bare WC(0001), ending in W versus amorphous SiO2 with 4.1 OH per nm², initial uptake of Mo(CO)6 with no inhibitor, partial pressure of the precursor: 10 Pa by transition-state theory on r2SCAN+rVV10 (no better than guessing on published processes) (remark: this method missed its lab check on sticking probabilities; first steps on ideal surfaces, not a film's selectivity; one patch of a glass that a learned potential made; the slab has a lower form; this approach missed its lab check on selectivity; uptake on WC(0001) may be too high) -> log10 of the uptake rate on WC(0001) over that on SiO2 at 150 °C 9.9, log10 of the uptake rate on WC(0001) over that on SiO2 at 250 °C 8.8, log10 of the uptake rate on WC(0001) over that on SiO2 at 350 °C 8.1